(0001)-oriented WZ AlN between two shorted SrVO3(001) electrodes terminated by SrO planes, 8 cation planes thick, cubic perovskite SrVO3 strained to fit the film, single domain
functional: PBEsol with a finer k-mesh on r2SCAN+rVV10 geometries
remark: the same calculation in HSE06 missed its lab check; an electrode reconstructed; an interface reacted; sensitive to spin; a band edge is near the Fermi level in r2SCAN+rVV10, so carriers may spill into the film
n-type SBH (polarization away from the interface): 3.98 eV
electron SBH at the interface on the head side of the polarization vector: -0.03 eV
hole barrier Φh at the interface with negative bound polarization charge: 0.08 eV
hole injection barrier at the electrode to which the polarization points: 4.09 eV

shorted PbZr0.5Ti0.5O3 FeCAP (P4mm phase, (001) orientation) with IrO2-terminated SrIrO3(001) on both sides, 17 cation planes thick, ending in PbO, ordered alloy, cubic perovskite SrIrO3 strained to fit the film, abrupt single-domain model
functional: r2SCAN+rVV10
remark: the same calculation in HSE06 missed its lab check; sensitive to spin
n-type SBH (polarization away from the interface): 2.02 eV
electron SBH at the interface on the head side of the polarization vector: 0.81 eV
hole barrier Φh at the interface with negative bound polarization charge: 0.80 eV
hole injection barrier at the electrode to which the polarization points: 2.01 eV

IrAl(110)/Pca2_1-ZrO2(001)/IrAl(110) heterostructure under short-circuit boundary conditions, 8 cation planes thick, CsCl-type IrAl strained to fit the film, abrupt single-domain model, polarization counted from cubic fluorite
functional: HSE06 band edges on the r2SCAN+rVV10 line-up
remark: this method missed its lab check; sensitive to the k-mesh
n-type SBH (polarization away from the interface): 2.36 eV
electron SBH at the interface on the head side of the polarization vector: 2.47 eV
hole barrier Φh at the interface with negative bound polarization charge: 3.20 eV
hole injection barrier at the electrode to which the polarization points: 3.09 eV

a shorted capacitor of polar (Pca21) HfO2 (001) between Si-ended WSi2(001) electrodes, 8 cation planes thick, tetragonal WSi2 strained to fit the film, abrupt single-domain model, polarization counted from cubic fluorite
functional: HSE06 band edges on the r2SCAN+rVV10 line-up
remark: this method missed its lab check
n-type SBH (polarization away from the interface): 2.33 eV
electron SBH at the interface on the head side of the polarization vector: 2.99 eV
hole barrier Φh at the interface with negative bound polarization charge: 3.87 eV
hole injection barrier at the electrode to which the polarization points: 3.21 eV

slab of hexagonal wurtzite Al0.67Sc0.33N(0001) in contact on both sides with the B-terminated surface of short-circuited TiB2(0001) electrodes, 8 cation planes thick, ordered alloy with zigzag chains of the rarer cation, AlB2-type TiB2 strained to fit the film, abrupt single-domain model
functional: PBEsol in Quantum ESPRESSO on r2SCAN+rVV10 geometries
remark: the same calculation in HSE06 missed its lab check; the electrode is strained by up to 6.8%; an electrode reconstructed
n-type SBH (polarization away from the interface): 1.06 eV
electron SBH at the interface on the head side of the polarization vector: 2.37 eV
hole barrier Φh at the interface with negative bound polarization charge: 1.96 eV
hole injection barrier at the electrode to which the polarization points: 0.65 eV

shorted metal/AlN/metal structure ((0001)-oriented wurtzite film, Zr(0001) electrodes), 8 cation planes thick, hcp Zr strained to fit the film, single domain
functional: PBEsol with a finer k-mesh on r2SCAN+rVV10 geometries
remark: the same calculation in HSE06 missed its lab check; an electrode reconstructed; an interface reacted
n-type SBH (polarization away from the interface): 1.80 eV
electron SBH at the interface on the head side of the polarization vector: 2.23 eV
hole barrier Φh at the interface with negative bound polarization charge: 2.44 eV
hole injection barrier at the electrode to which the polarization points: 2.01 eV

T-phase (P4mm) KNbO3 (001) layer between two grounded Ir (001) contacts, 17 cation planes thick, ending in NbO2, fcc Ir strained to fit the film, abrupt single-domain model
functional: r2SCAN+rVV10
remark: the same calculation in HSE06 missed its lab check; sensitive to the k-mesh; carriers spilled into the film in r2SCAN+rVV10, so barriers and fields reflect a pinned band edge, not the interface
n-type SBH (polarization away from the interface): 0.21 eV
electron SBH at the interface on the head side of the polarization vector: -0.53 eV
hole barrier Φh at the interface with negative bound polarization charge: 1.76 eV
hole injection barrier at the electrode to which the polarization points: 2.51 eV

a shorted capacitor of polar (Pca21) HfO2 (001) between Pd(111) electrodes, 8 cation planes thick, fcc Pd strained to fit the film, abrupt single-domain model, polarization counted from cubic fluorite
functional: PBEsol on r2SCAN+rVV10 geometries
remark: the same calculation in HSE06 missed its lab check; the electrode is strained by up to 5.3%; an electrode reconstructed
n-type SBH (polarization away from the interface): 2.49 eV
electron SBH at the interface on the head side of the polarization vector: 2.87 eV
hole barrier Φh at the interface with negative bound polarization charge: 1.93 eV
hole injection barrier at the electrode to which the polarization points: 1.55 eV

a shorted capacitor of polar (Pca21) HfO2 (001) between Zr-ended ZrN(111) electrodes, 8 cation planes thick, rock-salt ZrN strained to fit the film, abrupt single-domain model, polarization counted from cubic fluorite
functional: HSE06 band edges on the r2SCAN+rVV10 line-up
remark: this method missed its lab check; the electrode is strained by up to 6.9%
n-type SBH (polarization away from the interface): 1.59 eV
electron SBH at the interface on the head side of the polarization vector: 1.06 eV
hole barrier Φh at the interface with negative bound polarization charge: 4.51 eV
hole injection barrier at the electrode to which the polarization points: 5.05 eV

MFM capacitor at V = 0 (film: Pca21 Hf0.5Zr0.5O2 (001), both electrodes: TiN (111) with Ti termination), 8 cation planes thick, ordered alloy, rock-salt TiN strained to fit the film, abrupt single-domain model, polarization counted from cubic fluorite, with 1/2 F added for each outermost cation at its top interface, polarized toward the top interface
functional: PBEsol on r2SCAN+rVV10 geometries
remark: the same calculation in HSE06 missed its lab check; sensitive to spin
n-type SBH (polarization away from the interface): 0.77 eV
electron SBH at the interface on the head side of the polarization vector: 0.64 eV
hole barrier Φh at the interface with negative bound polarization charge: 3.28 eV
hole injection barrier at the electrode to which the polarization points: 3.41 eV

a shorted capacitor of wurtzite Al0.67Sc0.33N (0001) between W-ended WN(0001) electrodes, 8 cation planes thick, ordered alloy with zigzag chains of the rarer cation, NiAs-type WN strained to fit the film, abrupt single-domain model
functional: PBEsol in Quantum ESPRESSO on r2SCAN+rVV10 geometries
remark: the same calculation in HSE06 missed its lab check
n-type SBH (polarization away from the interface): 0.42 eV
electron SBH at the interface on the head side of the polarization vector: 1.27 eV
hole barrier Φh at the interface with negative bound polarization charge: 2.45 eV
hole injection barrier at the electrode to which the polarization points: 1.60 eV

short-circuited W(110)/Pca2_1-Hf0.5Zr0.5O2(001)/W(110) heterostructure, 8 cation planes thick, ordered alloy, bcc W strained to fit the film, abrupt single-domain model, polarization counted from cubic fluorite, with 1 O removed for each outermost cation at its top interface, polarized away from the top interface
functional: HSE06 band edges on the r2SCAN+rVV10 line-up
remark: this method missed its lab check
n-type SBH (polarization away from the interface): 1.94 eV
electron SBH at the interface on the head side of the polarization vector: 2.35 eV
hole barrier Φh at the interface with negative bound polarization charge: 3.84 eV
hole injection barrier at the electrode to which the polarization points: 3.43 eV

a shorted capacitor of wurtzite AlN (0001) between W-ended WN(0001) electrodes, 8 cation planes thick, NiAs-type WN strained to fit the film, abrupt single-domain model
functional: spin-polarized r2SCAN+rVV10 on geometries relaxed without spin
remark: the same calculation in HSE06 missed its lab check
n-type SBH (polarization away from the interface): 2.33 eV
electron SBH at the interface on the head side of the polarization vector: 3.08 eV
hole barrier Φh at the interface with negative bound polarization charge: 2.61 eV
hole injection barrier at the electrode to which the polarization points: 1.87 eV

BaTiO3(001) thin-film capacitor (polar tetragonal P4mm phase) with Co-terminated CoAl(001) electrodes at zero bias (short circuit), 16 cation planes thick, ending in TiO2 below and BaO above, CsCl-type CoAl strained to fit the film, abrupt single-domain model, polarized toward the top interface
functional: LDA on r2SCAN+rVV10 geometries
remark: the same calculation in HSE06 missed its lab check; carriers spilled into the film in r2SCAN+rVV10, so barriers and fields reflect a pinned band edge, not the interface
n-type SBH (polarization away from the interface): 0.37 eV
electron SBH at the interface on the head side of the polarization vector: -0.21 eV
hole barrier Φh at the interface with negative bound polarization charge: 1.39 eV
hole injection barrier at the electrode to which the polarization points: 1.97 eV

a shorted capacitor of tetragonal (P4mm) PbTiO3 (001) between Pt(001) electrodes, 17 cation planes thick, ending in PbO, fcc Pt strained to fit the film, single domain, with Ba in place of all the outermost cations at its top interface, polarized away from the top interface
functional: TASK on r2SCAN+rVV10 geometries
remark: the same calculation in HSE06 missed its lab check; an interface reacted
n-type SBH (polarization away from the interface): 1.88 eV
electron SBH at the interface on the head side of the polarization vector: 1.14 eV
hole barrier Φh at the interface with negative bound polarization charge: 0.66 eV
hole injection barrier at the electrode to which the polarization points: 1.40 eV

shorted MIM capacitor with a wurtzite GaN(0001) dielectric and Cu(111) electrodes, 8 cation planes thick, fcc Cu strained to fit the film, abrupt single-domain model
functional: RPBE on r2SCAN+rVV10 geometries
remark: the same calculation in HSE06 missed its lab check; in GaN, electron barriers came out too high and hole barriers too low
n-type SBH (polarization away from the interface): 0.87 eV
electron SBH at the interface on the head side of the polarization vector: 0.96 eV
hole barrier Φh at the interface with negative bound polarization charge: 1.15 eV
hole injection barrier at the electrode to which the polarization points: 1.06 eV

shorted BaTiO3 FeCAP (P4mm phase, (001) orientation) with SrO-terminated SrRuO3(001) on both sides, 17 cation planes thick, ending in TiO2, cubic perovskite SrRuO3 strained to fit the film, abrupt single-domain model, with Hf in place of all the outermost cations at its top interface, polarized toward the top interface
functional: TASK on r2SCAN+rVV10 geometries
remark: the same calculation in HSE06 missed its lab check
n-type SBH (polarization away from the interface): 1.36 eV
electron SBH at the interface on the head side of the polarization vector: 0.55 eV
hole barrier Φh at the interface with negative bound polarization charge: 1.25 eV
hole injection barrier at the electrode to which the polarization points: 2.06 eV

T-phase (P4mm) KNbO3 (001) layer between two grounded Al (001) contacts, 17 cation planes thick, ending in NbO2, fcc Al strained to fit the film, abrupt single-domain model
functional: TASK on r2SCAN+rVV10 geometries
remark: the same calculation in HSE06 missed its lab check; sensitive to the k-mesh; carriers spilled into the film in r2SCAN+rVV10, so barriers and fields reflect a pinned band edge, not the interface
n-type SBH (polarization away from the interface): -0.33 eV
electron SBH at the interface on the head side of the polarization vector: -0.31 eV
hole barrier Φh at the interface with negative bound polarization charge: 2.77 eV
hole injection barrier at the electrode to which the polarization points: 2.76 eV

short-circuited Mo(110)/Pca2_1-ZrO2(001)/Mo(110) heterostructure, 6 cation planes thick, bcc Mo strained to fit the film, abrupt single-domain model, polarization counted from cubic fluorite
functional: LDA on r2SCAN+rVV10 geometries
remark: the same calculation in HSE06 missed its lab check; the film is so thin that its interfaces distort its middle
n-type SBH (polarization away from the interface): 1.14 eV
electron SBH at the interface on the head side of the polarization vector: 1.03 eV
hole barrier Φh at the interface with negative bound polarization charge: 2.70 eV
hole injection barrier at the electrode to which the polarization points: 2.81 eV

wurtzite-type AlN(0001) capacitor with Ti-terminated TiN(111) electrodes at zero bias, 16 cation planes thick, rock-salt TiN strained to fit the film, abrupt single-domain model
functional: TASK on r2SCAN+rVV10 geometries
remark: the same calculation in HSE06 missed its lab check; sensitive to spin
n-type SBH (polarization away from the interface): 2.72 eV
electron SBH at the interface on the head side of the polarization vector: 3.26 eV
hole barrier Φh at the interface with negative bound polarization charge: 3.29 eV
hole injection barrier at the electrode to which the polarization points: 2.75 eV

a shorted capacitor of wurtzite GaN (0001) between Rh(111) electrodes, 8 cation planes thick, fcc Rh strained to fit the film, abrupt single-domain model
functional: HSE06 band edges on the r2SCAN+rVV10 line-up
remark: this method missed its lab check; in GaN, electron barriers came out too high and hole barriers too low
n-type SBH (polarization away from the interface): 1.64 eV
electron SBH at the interface on the head side of the polarization vector: 1.81 eV
hole barrier Φh at the interface with negative bound polarization charge: 1.61 eV
hole injection barrier at the electrode to which the polarization points: 1.44 eV

T-phase (P4mm) BaTiO3 (001) layer between two grounded Pt (001) contacts, 17 cation planes thick, ending in BaO, at -3% biaxial strain, fcc Pt strained to fit the film, single domain
functional: TASK on r2SCAN+rVV10 geometries
remark: the same calculation in HSE06 missed its lab check; an interface reacted
n-type SBH (polarization away from the interface): 0.67 eV
electron SBH at the interface on the head side of the polarization vector: 0.96 eV
hole barrier Φh at the interface with negative bound polarization charge: 2.05 eV
hole injection barrier at the electrode to which the polarization points: 1.76 eV

a shorted capacitor of wurtzite AlN (0001) between Rh(110) electrodes, 8 cation planes thick, fcc Rh strained to fit the film, abrupt single-domain model
functional: HSE06 band edges on the r2SCAN+rVV10 line-up
remark: this method missed its lab check
n-type SBH (polarization away from the interface): 3.69 eV
electron SBH at the interface on the head side of the polarization vector: 2.63 eV
hole barrier Φh at the interface with negative bound polarization charge: 1.95 eV
hole injection barrier at the electrode to which the polarization points: 3.01 eV

MFM capacitor at V = 0 (film: Pca21 Hf0.5Zr0.5O2 (001), both electrodes: ZrB2 (0001) with B termination), 8 cation planes thick, ordered alloy, AlB2-type ZrB2 strained to fit the film, abrupt single-domain model, polarization counted from cubic fluorite
functional: LDA on r2SCAN+rVV10 geometries
remark: the same calculation in HSE06 missed its lab check
n-type SBH (polarization away from the interface): 1.66 eV
electron SBH at the interface on the head side of the polarization vector: 2.01 eV
hole barrier Φh at the interface with negative bound polarization charge: 2.37 eV
hole injection barrier at the electrode to which the polarization points: 2.03 eV

PbTiO3(001) thin-film capacitor (polar tetragonal P4mm phase) with Ru-terminated RuAl(001) electrodes at zero bias (short circuit), 17 cation planes thick, ending in TiO2, CsCl-type RuAl strained to fit the film, abrupt single-domain model
functional: spin-polarized r2SCAN+rVV10 on geometries relaxed without spin
remark: the same calculation in HSE06 missed its lab check; the electrode is strained by up to 8.0%; carriers spilled into the film in r2SCAN+rVV10, so barriers and fields reflect a pinned band edge, not the interface
n-type SBH (polarization away from the interface): 0.65 eV
electron SBH at the interface on the head side of the polarization vector: -0.29 eV
hole barrier Φh at the interface with negative bound polarization charge: 1.36 eV
hole injection barrier at the electrode to which the polarization points: 2.30 eV

short-circuited Ru(0001)/Pca2_1-Hf0.5Zr0.5O2(111)/Ru(0001) heterostructure, 6 cation planes thick, ordered alloy, hcp Ru strained to fit the film, abrupt single-domain model, polarization counted from cubic fluorite, with Nb in place of all the outermost cations and 1/2 O added for each outermost cation at its top interface, polarized toward the top interface
functional: PBEsol on r2SCAN+rVV10 geometries
remark: the same calculation in HSE06 missed its lab check; the film became distorted at an interface
n-type SBH (polarization away from the interface): 1.64 eV
electron SBH at the interface on the head side of the polarization vector: 1.53 eV
hole barrier Φh at the interface with negative bound polarization charge: 2.44 eV
hole injection barrier at the electrode to which the polarization points: 2.56 eV

shorted MIM capacitor with a wurtzite AlN(0001) dielectric and Cr(110) electrodes, 8 cation planes thick, bcc Cr strained to fit the film, abrupt single-domain model
functional: HSE06 band edges on the r2SCAN+rVV10 line-up
remark: this method missed its lab check
n-type SBH (polarization away from the interface): 2.24 eV
electron SBH at the interface on the head side of the polarization vector: 3.07 eV
hole barrier Φh at the interface with negative bound polarization charge: 3.45 eV
hole injection barrier at the electrode to which the polarization points: 2.63 eV

MFM capacitor at V = 0 (film: Pca21 Hf0.5Zr0.5O2 (001), both electrodes: NbN (111) with Nb termination), 8 cation planes thick, ordered alloy, rock-salt NbN strained to fit the film, abrupt single-domain model, polarization counted from cubic fluorite
functional: PBEsol on r2SCAN+rVV10 geometries
remark: the same calculation in HSE06 missed its lab check; an electrode reconstructed; a band edge may be pinned at the Fermi level
n-type SBH (polarization away from the interface): 0.79 eV
electron SBH at the interface on the head side of the polarization vector: 0.30 eV
hole barrier Φh at the interface with negative bound polarization charge: 3.24 eV
hole injection barrier at the electrode to which the polarization points: 3.73 eV

RuAl(110)/Pca2_1-Hf0.5Zr0.5O2(001)/RuAl(110) heterostructure under short-circuit boundary conditions, 6 cation planes thick, ordered alloy, CsCl-type RuAl strained to fit the film, abrupt single-domain model, polarization counted from cubic fluorite
functional: HSE06 band edges on the r2SCAN+rVV10 line-up
remark: this method missed its lab check; the film is so thin that its interfaces distort its middle
n-type SBH (polarization away from the interface): 2.04 eV
electron SBH at the interface on the head side of the polarization vector: 1.94 eV
hole barrier Φh at the interface with negative bound polarization charge: 3.72 eV
hole injection barrier at the electrode to which the polarization points: 3.82 eV

short-circuited Re(0001)/Pca2_1-ZrO2(001)/Re(0001) heterostructure, 8 cation planes thick, hcp Re strained to fit the film, abrupt single-domain model, polarization counted from cubic fluorite
functional: TASK on r2SCAN+rVV10 geometries
remark: the same calculation in HSE06 missed its lab check; the electrode is strained by up to 6.0%
n-type SBH (polarization away from the interface): 1.79 eV
electron SBH at the interface on the head side of the polarization vector: 2.47 eV
hole barrier Φh at the interface with negative bound polarization charge: 3.36 eV
hole injection barrier at the electrode to which the polarization points: 2.68 eV

a shorted capacitor of polar (Pca21) ZrO2 (001) between Rh(111) electrodes, 8 cation planes thick, fcc Rh strained to fit the film, abrupt single-domain model, polarization counted from cubic fluorite
functional: LDA on r2SCAN+rVV10 geometries
remark: the same calculation in HSE06 missed its lab check
n-type SBH (polarization away from the interface): 1.73 eV
electron SBH at the interface on the head side of the polarization vector: 2.06 eV
hole barrier Φh at the interface with negative bound polarization charge: 2.08 eV
hole injection barrier at the electrode to which the polarization points: 1.75 eV

T-phase (P4mm) PbZr0.5Ti0.5O3 (001) layer between two grounded Ag (001) contacts, 17 cation planes thick, ending in PbO, ordered alloy, fcc Ag strained to fit the film, single domain
functional: LDA on r2SCAN+rVV10 geometries
remark: the same calculation in HSE06 missed its lab check; an interface reacted
n-type SBH (polarization away from the interface): 1.28 eV
electron SBH at the interface on the head side of the polarization vector: 0.92 eV
hole barrier Φh at the interface with negative bound polarization charge: 1.05 eV
hole injection barrier at the electrode to which the polarization points: 1.41 eV